Computed values

## Pb₂TiO₄ (I4/mmm, No. 139)
HSE03 results
calculated band gap: 2.27 eV

## ScTiCu₄Ga₂ (P4/mmm, No. 123)
rMS-RPBEl results
calculated band gap: 0.00 eV

## LiCdInSe₃ (Cm, No. 8), ε_biax = +3% in the (010) plane, all other strains zero
r²SCAN results
calculated band gap: 1.39 eV

## Ga₂Al₂PSb₃ (P1, No. 1), P1 configuration, 50% heteroatomic pairs
HSE06 results
calculated band gap: 1.46 eV